Within r2SCAN+rVV10, Ac₃N₂ (R3̄m, no. 166) is found to have a theoretical density of 9.12 g/cm3, an E_compound − E_competing phases of 27 meV atom⁻¹, an E_coh per atom of 5.28 eV per atom and a density of states at the Fermi level of 0.63 per eV per atom.
Ti₃Zr₂N₆ (Cmmm, no. 65) was studied in r2SCAN meta-GGA, where its theoretical density equals 5.53 g/cm3, its E_coh per atom equals 6.64 eV per atom and its density of states at the Fermi level equals 0.231 per eV per atom.
Within r2SCAN+rVV10, BiZrK (I4/mmm, no. 139) is found to have a theoretical density of 5.87 g/cm3, an E_compound − E_competing phases of 96 meV atom⁻¹, an E_coh per atom of 3.55 eV per atom and a density of states at the Fermi level of 0.44 per eV per atom.
Within r2SCAN meta-GGA, Ti₃CsO₆ (C2/m, no. 12) is found to have a theoretical density of 4.20 g/cm3, an E_coh per atom of 6.31 eV per atom and a density of states at the Fermi level of 0.361 per eV per atom.
Within r2SCAN meta-GGA, Zr₁₁ScN₁₆ (Pm, no. 6) is found to have a theoretical density of 6.10 g/cm3, an E_compound − E_competing phases of 56 meV atom⁻¹, an E_coh per atom of 6.87 eV per atom and a density of states at the Fermi level of 0.21 per eV per atom.
Within r2SCAN meta-GGA, CrAs (P6₃/mmc, no. 194) is found to have a theoretical density of 6.31 g/cm3, an E_compound − E_competing phases of -106 meV atom⁻¹, an E_coh per atom of 3.58 eV per atom and a density of states at the Fermi level of 0.32 per eV per atom. In the lab, CrAs (B31 (MnP type), Pnma) shows a density of 6.81 g/cm³.
Within r2SCAN meta-GGA, Ir₁₃Co₅Mn₂ (P4/mmm, no. 123) is found to have a theoretical density of 18.07 g/cm3, an E_compound − E_competing phases of 48 meV atom⁻¹, an E_coh per atom of 6.20 eV per atom and a density of states at the Fermi level of 0.93 per eV per atom.
Within rev-vdW-DF2, Y3C4I2 (C2) is found to have a theoretical density of 5.05 g/cm3, an E_compound − E_competing phases of 31 meV atom⁻¹ and a density of states at the Fermi level of 0.21 per eV per atom.
Within r2SCAN meta-GGA, CdCu₂₂Eu₆ (Fm3̄m, no. 225) is found to have a theoretical density of 8.52 g/cm3, an E_compound − E_competing phases of 38 meV atom⁻¹, an E_coh per atom of 3.53 eV per atom and a density of states at the Fermi level of 0.41 per eV per atom.
RuIr2 (P63/mmc) was studied in r2SCAN meta-GGA, where its theoretical density equals 19.21 g/cm3, its E_compound − E_competing phases equals 40 meV atom⁻¹, its E_coh per atom equals 6.85 eV per atom and its density of states at the Fermi level equals 0.99 per eV per atom.
Within r2SCAN meta-GGA, Ga₁₆Y₇Sb (Cm, no. 8) is found to have a theoretical density of 6.12 g/cm3, an E_compound − E_competing phases of 61 meV atom⁻¹, an E_coh per atom of 3.84 eV per atom and a density of states at the Fermi level of 0.42 per eV per atom.
Nb₃TiS₆ (Pm, no. 6) was studied in r2SCAN+rVV10, where its theoretical density equals 4.82 g/cm3, its E_compound − E_competing phases equals 115 meV atom⁻¹, its E_coh per atom equals 5.74 eV per atom and its density of states at the Fermi level equals 0.47 per eV per atom.
Within r2SCAN meta-GGA, La9O9(O3)(O2)4 (Cm) is found to have a theoretical density of 5.80 g/cm3, an E_compound − E_competing phases of 47 meV atom⁻¹ and an E_coh per atom of 6.06 eV per atom.
La₂BaGeSe₂ (Pmma, no. 51) was studied in r2SCAN+rVV10, where its theoretical density equals 5.67 g/cm3, its E_compound − E_competing phases equals 46 meV atom⁻¹, its E_coh per atom equals 5.23 eV per atom and its density of states at the Fermi level equals 0.10 per eV per atom.
Hf₃Lu₂N₆ (C2/m, no. 12) was studied in DFT (PBEsol), where its theoretical density equals 11.22 g/cm3 and its E_compound − E_competing phases equals 44 meV atom⁻¹.
WLaBaNaO₆ (Pnnn, no. 48) was studied in r2SCAN meta-GGA, where its theoretical density equals 6.37 g/cm3, its E_compound − E_competing phases equals 82 meV atom⁻¹ and its E_coh per atom equals 6.06 eV per atom.
Within r2SCAN meta-GGA, KIr4GaAl2Ge (P4/nmm) is found to have a theoretical density of 10.68 g/cm3, an E_compound − E_competing phases of 42 meV atom⁻¹, an E_coh per atom of 5.45 eV per atom and a density of states at the Fermi level of 0.23 per eV per atom.
Zr2Sn (P63/mmc) was studied in r2SCAN meta-GGA, where its theoretical density equals 7.55 g/cm3, its E_compound − E_competing phases equals 30 meV atom⁻¹, its E_coh per atom equals 5.41 eV per atom and its density of states at the Fermi level equals 0.24 per eV per atom.
Ti₂BO (I4₁/amd, no. 141) was studied in r2SCAN meta-GGA, where its theoretical density equals 5.10 g/cm3, its E_compound − E_competing phases equals 37 meV atom⁻¹, its E_coh per atom equals 6.43 eV per atom and its density of states at the Fermi level equals 0.41 per eV per atom.
Sc₁₅Fe₈KS₃₂ (R3̄m, no. 166) was studied in r2SCAN meta-GGA, where its theoretical density equals 3.10 g/cm3, its E_compound − E_competing phases equals 71 meV atom⁻¹ and its E_coh per atom equals 5.07 eV per atom.
Within r2SCAN meta-GGA, MoPtMgO₆ (P4̄2₁m, no. 113) is found to have a theoretical density of 6.99 g/cm3, an E_compound − E_competing phases of 60 meV atom⁻¹ and an E_coh per atom of 5.15 eV per atom.
Zn₁₂Mg₁₂Tl₂Te₁₃Se₁₃ (P1, no. 1) was studied in HSEsol, where its theoretical density equals 4.81 g/cm3 and its E_compound − E_competing phases equals 63 meV atom⁻¹.
Cu₃YI₆ (Pmn2₁, no. 31) was studied in r2SCAN+rVV10, where its theoretical density equals 5.34 g/cm3, its E_compound − E_competing phases equals 28 meV atom⁻¹ and its E_coh per atom equals 3.28 eV per atom.
Pt₂Ge (I4/mmm, no. 139) was studied in r2SCAN meta-GGA, where its theoretical density equals 15.23 g/cm3, its E_compound − E_competing phases equals 82 meV atom⁻¹, its E_coh per atom equals 5.41 eV per atom and its density of states at the Fermi level equals 0.29 per eV per atom.